| Formula | Space group | Case | Functional | Remark | Result |
|---|---|---|---|---|---|
| In-Ga-Zn oxide (amorphous, 4:2:3 metal atomic ratio) | - | O atom (bonded to 2 In and 1 Zn; to 1 In, 1 Ga and 1 Zn without the defect; 2.52 Å from the defect) at an O vacancy with one H 2.7 Å away (charge -1; as H on metal; the missing O was bonded to 1 In, 1 Ga and 1 Zn; the metals nearest to the vacant site are Zn at 1.8 Å, In at 1.8 Å, In at 2.8 Å, In at 2.9 Å and Ga at 3.1 Å) | HSE06 on r2SCAN geometries | such values missed their lab check; a learned potential made the glass; metals trap two of the electrons, and in HSE06 such forms are almost never as stable as charge +1 | ¹⁷O quadrupolar coupling constant C_Q 1.79 MHz |
| In-Ga-Zn oxide (amorphous, 10:1:1 metal atomic ratio) | - | O atom (neighbours In at 2.11 Å (which has 5 O), In at 2.17 Å (5 O), In at 2.17 Å (6 O), In at 2.18 Å (6 O)), non-defective cell, melt-quench realization 6, spectrum broadened by 1 eV, photon energies calibrated using the experimental ZnO peak | r2SCAN with half a core hole | not checked against measurements; a learned potential made the glass | O K-edge absorption cross section at the 1st of 4 peaks 1.08 Mb; X-ray absorption cross-section σ at the 2nd of 4 O K-edge peaks 0.88 Mb; O K-edge XANES peak cross-section (peak 3 of 4) 0.90 Mb; oxygen K-edge X-ray absorption cross section at peak 4 of 4 0.40 Mb |
| monoclinic gallia | - | substitutional Zr impurity at the Ga site paired with an O interstitial (Zr_Ga–Oᵢ), charge 0, spin 1/2, on the Ga site with 6 O at a mean 2.00 Å, about C1 symmetry, nucleus: O with 1 Ga at 2.00 Å, 2 O at 2.05 to 2.19 Å and 1 Zr at 2.08 Å, part of the defect and with the most spin | hybrid DFT (HSE06) | this charge is never the stable one | net p-electron spin within the atom's projector augmented-wave sphere 0.564 electrons |
| TiSi2 | Fddd | Cr migration by the interstitial mechanism, axes a < b < c | RPBE on r2SCAN geometries | not checked against measurements; a lower path may be missing | migration energy along [1-10] 0.49 eV; 3D migration barrier 0.58 eV; formation energy of the highest transition state for Cr migration, referenced to bulk Cr 3.17 eV |
| hafnium dioxide | Pca2₁ | O interstitial (Oᵢ), spin magnetic moments of 1 and 0 μB in charge states +1 and 0, respectively | HISS | one charge is never the lowest (negative U); this method missed its lab check | (0/+) CTL above the VBM 1.23 eV; (0/+) CTL below the CBM 5.74 eV |
| Na monomer on Au(111) | - | - | r2SCAN+rVV10 | this method missed its lab check on metal adatoms | adatom adsorption energy E_ads (gas-phase atom as zero, negative if bound) -2.478 eV |
| C-type yttrium(III) oxide | - | substitutional Zn impurity at the Y site (Zn_Y), net charge -2, electron spin 1/2, host Y site with 6 bonds to O averaging 2.28 Å, symmetry close to C1 | PBEsol on HSE06 geometries | this charge is never the stable one | net unpaired spin on all oxygen atoms combined 0.41 electrons; net unpaired spin on all yttrium atoms combined 0.28 electrons; net unpaired spin on all zinc atoms combined 0.31 electrons |
| elementary step CH₃OH* + * → CH₃* + OH* on Al-terminated NiAl(100) | - | - | rev-vdW-DF2 | - | C-O bond length in the transition state (breaking bond) 2.12 Å; ν‡ (magnitude of the imaginary frequency, fixed slab) 335 cm-1; total net Bader charge of the adsorbed species in the TS geometry -0.62 e; E_ZPE(TS) − E_ZPE(IS) -0.17 eV |
| CH₃CH(CH₃)OH(a) → CH₃CH(CH₂)OH(a) + H(a) on the Mo(110) surface with a preadsorbed fluorine density of 10.7 atoms/nm² | - | lateral cell area: 1.12 nm² | rev-vdW-DF2 | this method missed its lab check on clean surfaces' barriers; the layer has a lower arrangement that the search missed; the layer rearranges into a higher form than its reference, and a lower one may exist | activation energy from the adsorbed reactant 1.24 eV; transition-state energy relative to that on the clean surface, both referenced to the gas phase 0.09 eV |
| gaseous Si(OMe)3(acac) | - | name: (acetylacetonato)trimethoxysilane | G0W0@ωB97X-D3(BJ)//ωB97X-D3(BJ) | - | IE of occupied level 19, numbered from the top with degenerate levels merged 17.6 eV; IE of occupied level 20, numbered from the top with degenerate levels merged 19.5 eV; IE of occupied level 21, numbered from the top with degenerate levels merged 20.0 eV |
| a Ga dangling bond (backed by three N) with added SH near the interface of SiO2 on the polar faces of GaN | - | 0.7 Å into the GaN from interface 1, the Ga face, (0001), of GaN against SiO2 | HISS | one site in one model; the site was built around H, so may be tight; a lower structure may be missing; the passivant also bonds to other atoms; its depth differs with its charge; not checked against measurements | passivation reaction energy (negative if exothermic) exchanging atoms with orthorhombic S8 and H2 molecules (Fermi level at mid-gap of GaN) -0.39 eV; passivation energy ΔE_pass with H₂S as precursor and 1/2 H₂ as by-product (negative = exothermic), EF at midgap of GaN 0.10 eV |
| Nb₄N₃ | I4/mmm | hydrogen trapped by the nitrogen vacancy, lowest-energy V_N site, H neighbors: 6 Nb, incl. E_f(V_N), μ_H from H₂(g), μ_N from pure N | r2SCAN+rVV10 on rescaled r2SCAN geometries | not checked against measurements; a site further from the vacancy may bind it more | dissolution energy neglecting zero-point vibrations 2.09 eV; solution energy including r2SCAN zero-point energy 2.13 eV |
| protonolysis reaction Pt(CH₂CHCH₂)₂(g) + CH₃CH₂OH(g) → Pt(CH₂CHCH₂)(CH₃CH₂O)(g) + CH₃CHCH₂(g) | - | - | PBE0-D3(BJ)//ωB97X-D3(BJ) | the same calculation in ωB97M-V missed its lab check on transition metals' reaction enthalpies | heat of reaction ΔH at 298 K 68.3 kJ/mol |
| Ta solute at the CSL-matched Cu(111)‖Ti(0001) interface | - | area per solute 0.66 nm², surface cell ratio 4:3, relative rotation 30°, residual Ti strain -0.6% / -0.6% | RPBE | the same calculation in r2SCAN missed its lab check; an idealized interface, with no sites tried inside the Ti; the conductor would break within itself first | effect of solute on work of separation, per solute atom, Rice-Wang (positive = cohesion-enhancing, negative = embrittling), Cu-side fracture surface carrying the solute 0.37 eV |
| low quartz (silicon dioxide) | - | substitutional Zr impurity at the Si site paired with a substitutional Zr impurity at the Si site (Zr_Si–Zr_Si), total magnetization (μB): 0 for q = 0, 1 for q = -1, metastable minimum for q = -1 | HISS | the same atoms are lower as another defect; the pair isn't bound at some charges; one vibration describes it poorly; such values missed their lab check | Huang–Rhys factor S for relaxation in charge state 0 from the geometry of charge state -1 84; 1D effective phonon energy ħΩ, charge 0, 0/-1 CCD 14 meV; Huang–Rhys factor S for relaxation in charge state -1 from the geometry of charge state 0 60; 1D effective phonon energy ħΩ, charge -1, 0/-1 CCD 18 meV; luminescence band width at 0 K for capture of a hole by the defect with charge -1 0.54 eV |
| wurtzite-phase Al₀.₈₆B₀.₁₄N (0001) layer between two grounded Ta-terminated TaN (111) contacts | - | film thickness 8 cation layers, ordered zigzag chains of the minor cation, B1-TaN constrained to the film's in-plane lattice, one domain | TASK on r2SCAN+rVV10 geometries | the same calculation in r2SCAN+rVV10 missed its lab check; an interface reacted; includes any change in the interface's bonding | change in the interfacial barrier EC − EF on ferroelectric switching (P away from minus toward the electrode) -0.09 eV |
| Bi_4 cluster on the clean RuAl(110) surface | - | minimum-energy surface-parallel geometry | DFT (PBEsol) | - | d_min(Bi-Bi) in the cluster 3.34 Å; min. distance to a surface ruthenium atom 2.70 Å; Σq_Bader over the cluster atoms 0.26 e; net spin magnetisation of the cluster by Hirshfeld partitioning 0.0 μ_B; metal–support adhesion energy of the whole cluster, with the free cluster held in its adsorbed shape (positive if bound) 11.29 eV |
| unsupported (011) nanosheet comprising 6 cationic layers of orthorhombic Pca21-ZrO₂ | - | polar along c, both faces bare | r2SCAN on r2SCAN+rVV10 geometries | not checked against measurements; includes the effect of the field from its faces' net charge; it may have no barrier to the lower form; only metastable | surface excess energy per unit area relative to the parent crystal, averaged over both sides 1.765 J/m²; energy with respect to the bulk monoclinic (P21/c) phase 744.6 meV per cation |
| gas-phase reaction CoCp(CO)2 + C6H5OH → Co(OC6H5)(CO)2 + CpH | - | second reactant: a molecular model of a phenolic hydroxyl; surface modeled: an oxidised carbon mask, or a resist | ωB97X-D3(BJ) | a ground state's spin is unsure | ΔS_rxn at 298 K and 1 bar 38.7 J/(mol K) |
| wurtzite AlN | P63mc | Fe on Al's site, charge +1, spin 2, about C3v symmetry, nucleus: Al with 4 N at 1.87 to 1.95 Å, 3.12 Å from the atom with the most spin, mean of 3 alike | r2SCAN on HSE06 geometries | - | ²⁷Al quadrupolar coupling constant 6.05 MHz; Voronoi atomic spin population ρ 0.009 electrons |
| gas-phase reaction AlF3(py) → AlF3 + pyridine | - | py: pyridine | a collision-limit estimate on ωB97M(2)//PBE0-D3(BJ) | not checked against measurements | common logarithm of an upper bound on the high-pressure-limit rate constant in s⁻¹ at 200 °C -1.6; common logarithm of an upper bound on the high-pressure-limit rate constant in s⁻¹ at 300 °C 1.8 |
| gas-phase dissociation SiF3(hmds) → SiF2(hmds) + F | - | hmds: bis(trimethylsilyl)amido | r2SCAN-D4//ωB97X-D3(BJ) | not checked against measurements | bond strength (BDE, 0 K) 6.87 eV |
| Co diffusing along the (11-23)[1-100] STGB of hcp Ru | - | - | DFT (r2SCAN) | this method missed its lab check; may depend on the cell's width | activation enthalpy of diffusion in the [11-2-2] direction, including any defect formation enthalpy 2.58 eV; minimum activation energy over directions, referenced to bulk diffusion -3.12 eV; segregation-corrected activation energy difference, Qgb + E_seg − Q_bulk (easiest direction) -3.49 eV |
| clean TiN(100) | - | one impact of a neutral 25 eV H atom, at normal incidence, trajectory 1.08 Å from the outermost N and 1.12 Å from Ti lying 0.2 Å below the top, 0 K substrate, depths referenced to the uppermost host atom, positive downward, negative above it | r2SCAN molecular dynamics | the total energy wasn't well conserved; one trajectory, not a mean; leaves out the loss to the electrons, which may be larger | projectile KE after 5.7 fs 23.33 eV; projectile KE after 6.8 fs 15.30 eV; projectile KE after 19.5 fs 16.00 eV; projectile KE after 25.6 fs 2.13 eV; projectile KE after 33.3 fs 14.02 eV; projectile KE after 49.1 fs 8.43 eV |